Computed values

Within r²SCAN+rVV10, Al2 H2 Mn3 O12 Si1 (P2/m, No. 10) is found to have a density of 4.55 g/cm³ and a cohesive energy of 5.44 eV/atom. B2 Cu1 O4 (I-42d, No. 122) was studied in r²SCAN+U, where its density equals 4.00 g/cm³ and its energy above competing phases equals -53 meV/atom. In the lab, it shows a density of 3.859 g/cm³ (298 K). Ni1 O3 Zn2 (P-3m1, No. 164) was studied in r²SCAN+U, where its density equals 6.89 g/cm³ and its energy above competing phases equals 76 meV/atom. Mn1 O6 Sn1 V1 (P4_2nm, No. 102) was studied in r²SCAN+U+rVV10, where its density equals 5.73 g/cm³ and its energy above competing phases equals 55 meV/atom. Within r²SCAN+rVV10, Pb3 Se4 (C2/m, No. 12) is found to have a density of 7.45 g/cm³, an energy above competing phases of 85 meV/atom and a cohesive energy of 3.36 eV/atom. Ni5 Sc1 (P6_3mc, No. 186) was studied in r²SCAN, where its density equals 7.71 g/cm³, its energy above competing phases equals 38 meV/atom, its cohesive energy equals 4.78 eV/atom and its states at Fermi level equals 0.88 per eV per atom. Within r²SCAN+rVV10, NiCuAuSe (Pm) is found to have a density of 10.99 g/cm³, an energy above competing phases of 118 meV/atom, a cohesive energy of 3.98 eV/atom and a states at Fermi level of 0.39 per eV per atom. Within r²SCAN+U+rVV10, Fe1 H1 Mn1 O3 (P6_3mc, No. 186) is found to have a density of 4.04 g/cm³ and an energy above competing phases of 71 meV/atom. MgNb2N4 (Fd-3m) was studied in r²SCAN, where its density equals 5.19 g/cm³, its energy above competing phases equals 82 meV/atom and its cohesive energy equals 5.92 eV/atom. B1 Ni1 Te3 (I4/mmm, No. 139) was studied in r²SCAN+rVV10, where its density equals 6.25 g/cm³, its energy above competing phases equals 364 meV/atom, its cohesive energy equals 3.53 eV/atom and its states at Fermi level equals 0.58 per eV per atom. Within r²SCAN, Ru6 Si1 (P2_1/m, No. 11) is found to have a density of 11.34 g/cm³, an energy above competing phases of 46 meV/atom, a cohesive energy of 6.21 eV/atom and a states at Fermi level of 0.68 per eV per atom. Ca1 Rb1 S3 Sc1 (P2_1/m, No. 11) was studied in r²SCAN+rVV10, where its density equals 3.14 g/cm³, its energy above competing phases equals 86 meV/atom and its cohesive energy equals 4.83 eV/atom. Within r²SCAN, PbBr2 (Fm-3m) is found to have a density of 6.09 g/cm³, an energy above competing phases of 40 meV/atom and a cohesive energy of 2.86 eV/atom. In the lab, PbBr2 (Pnma) shows a density of 6.66 g/cm³ (298 K) and a cohesive energy of 166.3 kcal/mol, or 2.404 eV per atom. La2 Mg1 O4 (Pbam, No. 55) (non-spin-polarized) was studied in r²SCAN+U, where its density equals 5.96 g/cm³. B1 Li3 O8 P2 (C2/c, No. 15) was studied in r²SCAN, where its density equals 2.58 g/cm³, its energy above competing phases equals 26 meV/atom and its cohesive energy equals 5.40 eV/atom. Measurements on B1 Li3 O8 P2 (triclinic, P-1) find a density of 2.637 g/cm³ (X-ray density). AgBSe2 (Pna21) was studied in r²SCAN+rVV10, where its density equals 6.02 g/cm³ and its cohesive energy equals 3.83 eV/atom.